{"compound": "free-standing (111) slab of polar orthorhombic (Pca21) Hf0.5Zr0.5O2 with 5 cation layers", "system": "c as the polar axis, Hf layers alternating with Zr layers, each surface carrying 6 adsorbed H2O per 45 Å²", "method": "PBEsol on r²SCAN+rVV10 geometries", "remark": "not checked against measurements", "energy of the crystal that it was cut from relative to the bulk monoclinic (P21/c) phase [meV per cation]": 55.2}
{"compound": "the gas-phase dissociation InMe(OMe)2 → InMe(OMe) + OCH3", "method": "ωB97M-V//ωB97X-D3(BJ)", "remark": "not checked against measurements", "bond dissociation energy at 0 K [eV]": 3.06}
{"compound": "β-silicon nitride", "system": "(H_{i} + Mg_{Si}) complex, charge 0, spin 1/2, about Cs symmetry, nucleus: N with 2 Si at 1.73 to 1.74 Å and 1 Mg at 1.94 Å, with the most spin", "method": "hybrid DFT (HSE06)", "net p spin on the atom (in its PAW sphere) [electrons]": 0.478}
{"compound": "cubic boron arsenide", "system": "point defect Mo_{i}", "method": "hybrid DFT (HSE06)", "remark": "a lower state may be missing; this method missed its lab check on levels", "zero phonon line (electron capture at charge +1) [eV]": 1.29, "relaxation energy (electron capture at charge +1) [eV]": 0.10, "mean phonon energy (electron capture at charge +1) [meV]": 44, "lower bound on the Huang Rhys factor (electron capture at charge +1)": 2.2, "classical barrier to nonradiative capture (electron capture at charge +1) [eV]": 3.74, "emission peak if radiative (electron capture at charge +1) [eV]": 1.20}
{"compound": "hydroxylated wurtzite ZnO(0001) with 5.6 bridging OH/nm²", "system": "reaction O-H* + Ga(NMe2)3 → O-Ga(NMe2)2* + HNMe2 (first ligand exchange), surface cell area 1.08 nm²", "method": "r²SCAN+rVV10", "remark": "the polar slab has an unscreened field", "length of the new Ga-O bond in the product [Å]": 1.78}
{"compound": "Cu (copper)", "space_group": "Fm-3m, #225", "system": "boron diffusing interstitially", "method": "r²SCAN+rVV10 + harmonic transition-state theory on rescaled r²SCAN geometries and vibrations", "remark": "the same calculation in r2SCAN missed its lab check on diffusivities; most of the impurity would be trapped at vacancies, so a measured diffusivity would be lower", "log10 of the diffusivity in m²/s (100 °C)": -18.8, "log10 of the diffusivity in m²/s (400 °C)": -13.0, "log10 of the diffusivity in m²/s (800 °C)": -10.2, "activation energy of diffusion (Arrhenius slope at 400 °C) [eV]": 0.98, "log10 of the diffusion prefactor D0 in m²/s (400 °C)": -5.6}
{"compound": "free-standing (112) slab of tetragonal (P42/nmc) HfO2 with 16 cation layers", "system": "hkl relative to a 3.6 Å × 3.6 Å × 5.2 Å cell, unpassivated, symmetry enforced", "method": "r²SCAN+rVV10", "remark": "not checked against measurements; keeps its phase only while its symmetry is held", "effective coordination number in cation layer 7 (counted from the surface, mean of both faces)": 6.8, "effective coordination number in cation layer 8 (counted from the surface, mean of both faces)": 6.8}
{"compound": "4H-silicon carbide", "system": "point defect Mg_{i}, 4H structure, charge state +2, defect density 1e20 cm^-3, 300 K, BTE-RTA, electron-phonon scattering not included", "method": "r²SCAN + T-matrix and Boltzmann transport", "remark": "this method missed its lab check on dopants that give free carriers; the defect's scattering is probably a little low", "phonon frequency (below which 50% of the heat is carried) [THz]": 3.7, "phonon mean free path (below which 50% of the heat is carried) [nm]": 1100}
{"compound": "amorphous InGaZnO4 (cooled at 270 K/ps)", "system": "Zn atom (bonded to 3 O and 1 H; to 4 O without the defect; 1.79 Å from the defect) at an O vacancy holding one H (charge +1; as H on metal; the missing O was bonded to 1 In, 1 Ga and 2 Zn; nearest metals Ga at 1.9 Å, In at 2.2 Å, Zn at 2.3 Å, Zn at 2.5 Å and Zn at 3.6 Å)", "method": "LAK on r²SCAN geometries", "remark": "such values missed their lab check; a learned potential made the glass; includes a lasting rearrangement of the glass", "quadrupole coupling C_Q of ⁶⁷Zn [MHz]": -32.0}
{"compound": "HCHO(a) → HCO(a) + H(a) on the Rh(211) facet", "method": "r²SCAN+rVV10//rev-vdW-DF2", "remark": "not checked against measurements; the slab's lower magnetic state isn't used", "reaction energy (each species adsorbed separately) [eV]": -0.66}
{"compound": "the aqueous conversion of [Al(HO2)2(H2O)4]⁺ (octahedral, singlet, ligand bound by 2 O, protonated at O ×2) to [Al(HO2)2(H2O)3]⁺ (trigonal bipyramidal, singlet, ligand bound by 2 O, protonated at O ×2)", "system": "balanced by liquid water; ligand, in any protonation state: peroxide", "method": "LC-ωPBE-D3(BJ)/SMD//B3LYP-D4 with no outer waters", "remark": "not checked against measurements", "standard Gibbs energy change at 25 °C [kJ/mol]": 13.6}
{"compound": "gas-phase dissociation BMeI → BMe + I", "method": "PBE0-D3(BJ)//ωB97X-D3(BJ)", "remark": "not checked against measurements", "bond dissociation energy at 0 K [eV]": 2.81}